formula; space group; case; functional; result
TaMoSe2Te2; #156; -1.6% (0001) biaxial strain; LDA; mean density of states in a window of roughly ±0.2 eV centred on EF 0.530 states/eV per atom
CaAl2Te4; #97; -; PBEsol; "lowest zone-center optical phonon frequency (negative if imaginary) 48.71 cm-1; ⟨ε∞⟩ 8.995; mean linear expansion coefficient α at room temperature 17.10 10⁻⁶/K; linear thermal expansion coefficient perpendicular to the c axis at room temperature 19.72 10⁻⁶/K; linear thermal expansivity along c at room temperature 11.86 10⁻⁶/K; average Grüneisen parameter at room temperature 1.183"